Sc4PO4Cl (#12) by GGA-PBE => mean distance between the Sc site and its first-shell neighbors 2.114 Å
InScO3 (#8) by GGA-PBEsol => mean distance between the Sc site and its first-shell neighbors 2.110 Å
ScAlO3 (#8) by GGA-PBEsol => mean distance between the Sc site and its first-shell neighbors 2.032 Å
Sc2FeAlO6 (#12) by GGA-PBEsol => mean distance between the Sc site and its first-shell neighbors 2.011 Å